Task: estimate the r²SCAN result for Nb substituting for Sn (next to 4 S and 2 Te) in a sheet of Sn2S3Te (1 in 12) (remark: doubtful).
Answer: ΔE<sub>sub</sub> -1.08 eV

Task: estimate the PBEsol result for La<sub>2</sub>PdCu<sub>3</sub>Al<sub>4</sub> (C222, #21).
Answer: lattice constant a 6.047 Å, length of lattice vector b 6.060 Å and lattice parameter c 10.07 Å

Task: estimate the LDA result for a neutral tungsten vacancy defect (Vac<sub>W</sub>) in ZrNbW<sub>4</sub> (F-43m, #216) (24-atom cell).
Answer: density of electronic states g(E) within roughly 0.4 eV on either side of the Fermi level 0.688 states/eV per atom

Q: What does HSE12s give for TiMoSi(10-10) surface (P-62m, #189) (17.8 Å film)?
A: The density of electronic states g(E) within roughly 0.2 eV on either side of the Fermi level is 0.527 states/eV per atom.